According to r²SCAN+rVV10, an unsupported 2-cation-layer HfO₂ (100) slab cleaved from the centrosymmetric orthorhombic Pbcn phase (pristine surface, indexed using lattice parameters 4.9, 5.7 and 5.2 Å) (remark: not checked against measurements; the film left that phase as it relaxed, and what it became depends on the search) has a mean bond length of O bound to 2 cations (at the surface) of 2.04 Å, a mean Bader charge of O bound to 2 cations (at the surface) of -1.31 e, a mean bond length of O bound to 3 cations (at the surface) of 2.04 Å and a mean Bader charge of O bound to 3 cations (at the surface) of -1.29 e.
At the r²SCAN+rVV10 level, a polar o-phase (Pca21) Hf₀.₅Zr₀.₅O₂ (101) film with 4 layers of metal ions and vacuum on both sides (polar axis [001], Hf planes alternating with Zr planes, 1×2 cell, 1 × (O²⁻ adsorbed on the + face, O²⁻ removed from the − face) per 74 Å² cell) (remark: not checked against measurements; it may have no barrier to the lower form; only metastable) shows a mean bond length of O bound to 2 cations (at the polarization's negative face) of 2.03 Å, a mean Bader charge of O bound to 2 cations (at the polarization's negative face) of -1.27 e, a mean bond length of O bound to 3 cations (at the polarization's negative face) of 2.12 Å and a mean Bader charge of O bound to 3 cations (at the polarization's negative face) of -1.31 e.
At the r²SCAN+rVV10 level, an unsupported 3-cation-layer ZrO₂ (111) slab cleaved from the centrosymmetric orthorhombic Pbcn phase (pristine surface, indexed using lattice parameters 5.0, 5.6 and 5.2 Å) (remark: not checked against measurements; the Pbcn crystal isn't quite a minimum; the film left that phase as it relaxed, and what it became depends on the search) shows a mean bond length of O bound to 2 cations (at the surface) of 2.01 Å, a mean Bader charge of O bound to 2 cations (at the surface) of -1.27 e, a mean bond length of O bound to 3 cations (at the surface) of 2.16 Å, a mean Bader charge of O bound to 3 cations (at the surface) of -1.34 e, a mean bond length of O bound to 4 cations (at the surface) of 2.22 Å and a mean Bader charge of O bound to 4 cations (at the surface) of -1.34 e.